Simulation summary

Compound, Space group, Case, Method, V/N [Å^3/atom]
CdPb₃Se₃Te, R3m, -, r2SCAN+rVV10, 28.4
Pb₃HgSe₃Te, R3m, at a pressure of 8 GPa, optPBE-vdW, 25.0